Calculated properties

Crystal  Case  Theory  Remark  Bader atomic charge on the reacting B centre at the saddle point [e]  Bader atomic charge on the reacting N centre at the saddle point [e]  Bader atomic charge on the reacting Hf centre at the saddle point [e]  Bader atomic charge on the reacting Cl centre at the saddle point [e]
monolayer h-BN  reaction HfCl4 → HfCl3* + Cl* (dissociative adsorption), 1.35 nm² supercell  r2SCAN+rVV10  the saddle may be that of another motion; charges from the smooth valence density  2.23  -2.24  2.31  -0.73